- trigonal Ca1 Pt8 Y3 (P3m1): DFT (r2SCAN) incompressibility 168 GPa
- Y3GeS2 (Immm): DFT (r2SCAN) incompressibility 84 GPa